Compound  Space group  Method  Result
RuNbO4  #113  DFT-r2SCAN  formation enthalpy -2.14 eV/atom
BaYScTe4  #62  DFT-HSE06  theoretical lowest direct bandgap 1.30 eV
CdZnAsI  #33  r2SCAN+rVV10  shear modulus of elasticity 14 GPa; elastic modulus 36 GPa
GeTaF9  R-3  r2SCAN+D4  magnetic moment 0.00 μ_B/atom